First-principles data

- AgLiBr4 in C2/c, #15: rev-vdW-DF2 crystal density 4.59 g cm⁻³
- Al3BO6 in P-1: DFT-r2SCAN crystal density 3.80 g cm⁻³, E_coh 6.41 eV per atom